compound, space group, case, method, remark, result
rhombohedral Cd2Mg2S3Te, No. 160, -, DFT (r2SCAN), without LO-TO splitting, maximum zone-center phonon frequency (no LO-TO splitting) 379 cm⁻¹
Pt2Fe5Pd, Imm2, -, SevenNet-0 (machine-learned potential), -, modulus of rigidity (Hill average) 43.62 GPa; Young's modulus (Voigt–Reuss–Hill average) 122.3 GPa; Poisson's ratio ν_H in the Hill approximation 0.402; longitudinal wave speed c_L in a polycrystal 4.758 km/s; transverse elastic wave velocity in the polycrystal 1.925 km/s; Debye temperature from elastic constants 271.4 K
rhombohedral Hg7Se5Te2, No. 160, -1.5% isotropic strain within the (0001) plane, DFT (r2SCAN), -, out-of-plane strain normal to (0001) 1.351 %
orthorhombic GeP4SnTl2, No. 42, -, DFT (r2SCAN), -, average volume per atom 25.1 Å³/atom